First-principles data

* bare (111)-oriented aluminum surface, ordered monolayer of the thiol C6H6S (R-SH → RS* + ½ H2, R = phenyl), packing density 4.84 molecules/nm², 2 per supercell: optB88-vdW on rev-vdW-DF2 geometries (remark: not checked against measurements; noisy by about 0.05 eV) Φ_bare 4.21 eV
* amorphous In-Ga mixed oxide with a molar In-to-Ga ratio of 1:2, O atom (bonded to 1 In and 2 Ga at 1.83 to 2.08 Å), sample 4, generated by quenching, no defect introduced: LAK on r2SCAN geometries (remark: such values missed their lab check; a learned potential made the glass) C_Q (e²qQ/h) of ¹⁷O 5.31 MHz
* a-InGaZnO (In:Ga:Zn = 4:1:1), metal atom (of those within 4 Å) whose 1s level changes most at an O vacancy (charge +2): LAK on r2SCAN geometries (remark: such values missed their lab check; a learned potential made the glass; some sites include a lasting rearrangement of the glass) magnitude of the ⁶⁷Zn quadrupole coupling constant C_Q, averaged over 7 sites where the metal is Zn 33.1 MHz, lowest absolute value of C_Q(⁶⁷Zn) across 7 Zn-occupied sites 17.6 MHz, largest absolute ⁶⁷Zn NQCC (C_Q) of 7 sites with Zn in that position 53.2 MHz, spread (1 s.d.) in the absolute value of the nuclear quadrupole coupling constant C_Q of ⁶⁷Zn among 7 sites where the atom is zinc 14.2 MHz
* amorphous Ga-Zn oxide (Ga:Zn = 5:1), Zn atom (neighbours O at 1.92, 2.00, 2.04 and 2.12 Å; nearest metal Ga at 3.08 Å; 2.84 Å from the defect) at interstitial H (charge +1; as a hydroxyl; nearest metals Ga at 2.3 Å, Zn at 2.4 Å, Zn at 2.8 Å, Ga at 3.0 Å and Ga at 3.3 Å): r²SCAN (remark: such values missed their lab check; a learned potential made the glass) ⁶⁷Zn quadrupole coupling constant (C_Q) -25.5 MHz, quadrupolar asymmetry parameter η_Q 0.74
* film of SiO2 on (110) Si0.75Ge0.25 fully strained to Si, Si dangling bond (backed by three Si, a centre of the Pb family) with N in place of the Si (charge 0; 1.2 Å into the Si0.75Ge0.25 from the interface; nearest its centre are N at 0.0 Å, Si at 1.8 Å and Si at 1.8 Å) in a stack: PBEsol on HSE06 geometries (remark: atoms' shifts narrowly missed their lab check; one small model of the interface) defect-induced initial-state ΔE_B(Ge 2p) for one atom at a distance of 3.7 Å from the defect center 0.04 eV, defect-induced initial-state Si 2p binding-energy shift averaged over 2 atoms 3.8 Å from the defect center 0.26 eV, defect-induced initial-state ΔE_B(O 1s) for one atom at a distance of 3.9 Å from the defect center -0.04 eV, defect-induced O 1s core-level binding energy shift (initial-state approximation, single atom at 4.0 Å from the defect centre, lower-valued of 2 groups there) -0.28 eV, defect-induced O 1s BE shift without final-state effects (one atom 4.0 Å from the defect center, higher signed value of the 2 site types there) -0.01 eV, defect-induced initial-state ΔE_B(Si 2p) for one atom at a distance of 4.1 Å from the defect center -0.01 eV
* Ti2N in P42/mnm, Hf on Ti's site: PBEsol on r2SCAN geometries (remark: not checked against measurements) Hf impurity formation energy, referenced to bulk Hf and bulk Ti 0.49 eV
* a shorted capacitor of tetragonal (P4mm) PbTiO3 (001) on SrO-ended SrRuO3(001) and under Pd(001), 17 cation planes thick, ending in TiO2, cubic perovskite SrRuO3 and fcc Pd strained to fit the film, abrupt single-domain model, polarized away from the top interface, at the interface that the polarization points toward: r2SCAN+rVV10 (remark: not checked against measurements) areal density of contacts between titanium in the film and strontium in the electrode 26.6 per nm², minimum distance between Ti in the film and Sr in the electrode 3.44 Å, average Ti(film)–Sr(electrode) bond length 3.44 Å, areal density of contacts between lead in the film and strontium in the electrode 6.6 per nm², minimum distance between Pb in the film and Sr in the electrode 3.99 Å, average Pb(film)–Sr(electrode) bond length 3.99 Å
* a-InGaZnO (In:Ga:Zn = 1:2:1), O atom (bonded to 2 Ga and 1 Zn; 3.68 Å from the defect) at an O vacancy holding two H (charge +2; as one H on metal and a hydroxyl; the missing O was bonded to 2 Ga and 1 Zn; nearest metals Ga at 1.6 Å, Zn at 2.7 Å, Ga at 2.8 Å, Ga at 2.8 Å and Ga at 3.1 Å): LAK on r2SCAN geometries (remark: such values missed their lab check; a learned potential made the glass) C_Q (e²qQ/h) of ¹⁷O 4.73 MHz